First-principles data

When an Al–N defect pair (Al<sub>Ge</sub>–N<sub>Ge</sub>) in germanium-I (trigonal C_3v center with net charge 0, cell parameters taken from experiment) is calculated with DFT (PBEsol), the bond length N-Al (at the defect, 64-site cell, one k-point) is 2.004 Å.
When an Al–N defect pair (Al<sub>Sc</sub>–N<sub>O</sub>) in cubic scandia (Ia-3, #206) (q = 0, point group C1) is calculated with PBEsol at r2SCAN's lattice, the bond length N-Al (at the defect) is 1.977 Å and the mean distance from Al to 4 O neighbours (for the defect's Al) is 1.987 Å.